When the (001) ScTaGe surface (space group I4/mmm) (slab: large) is calculated with RPBE, the O adsorption energy (RPBE) is -1.092 eV.

We ran RPBE on C15 HfW₂ (space group Fd3̄m) and found that its O adsorption energy (RPBE) is -3.01 eV.

When Cu₃AsSe₂S₂ (space group C2) is calculated with RPBE, the O adsorption energy (RPBE) is 1.80 eV, the adsorption energy of CO calculated with the RPBE functional is -0.42 eV and the difference in adsorption energy (O minus CO) calculated with the RPBE functional is 2.23 eV.

When the (0001) Zr₄AlN₂ surface (space group P6₃/mmc) (slab: large) is calculated with RPBE, the O adsorption energy (RPBE) is -3.148 eV.

We ran RPBE on the (130) Hf₃Cu₂Ge₃ surface (space group Cmcm) and found that its O adsorption energy (RPBE) is -2.92 eV, its adsorption energy of CO calculated with the RPBE functional is -1.85 eV and its difference in adsorption energy (O minus CO) calculated with the RPBE functional is -1.08 eV.